1. molecule of O2 occupying an interstice in an amorphous oxide of In and Ga in the atomic ratio 1:5: HSE06 (relaxed in HSE06) (remark: a learned potential made the glass; not checked against measurements; only 4 of 8 sites gave a value; it may sooner change its charge at most sites; a lower hop is often missed; one hop doesn't show how mobile it is; the sites that gave a value needn't be typical) standard deviation over sites beside voids of the lowest single-hop barrier (charge 0, O2 moves to another place) 0.76 eV
2. an interstitial N2 molecule in amorphous In-Zn oxide (In:Zn = 1:3): HISS (remark: a learned potential made the glass; not checked against measurements; a lower hop is often missed; one hop doesn't show how mobile it is; the sites that gave a value needn't be typical) standard deviation over sites beside voids of the lowest single-hop barrier (charge 0, N2 moves to another place) 0.38 eV